At the PBEsol level, Au2 Ca1 Ga2 Zn2 (#166) shows a density of states within about 0.4 eV of the Fermi level of 0.361 states/eV per atom.
At the AM05 level, a neutral S-on-Se antisite defect (next to 3 Hg and 1 Zn) in Hg1 S1 Se2 Zn2 (#156) (supercell size: 24 atoms) shows a calculated gap between filled and empty levels of 0.092 eV.
According to PBEsol, the (100) face of Cu2 Mn1 S4 Si1 (#121) (d_slab = 7.9 Å) has a work function of 5.90 eV.
According to HSE06, As1 F2 O1 Sb1 Sr2 Ti2 (#107) has a density of states within about 0.2 eV of the Fermi level of 0.265 states/eV per atom.